* ScBiSb2Te6, nanosheet: DFT-r2SCAN (remark: doubtful) valence band maximum below the vacuum level 4.9 eV
* C15 ZrMo2, -0.8% (001) biaxial strain: EAM (force field) (remark: without LO-TO splitting) top zone-centre optical mode 318 1/cm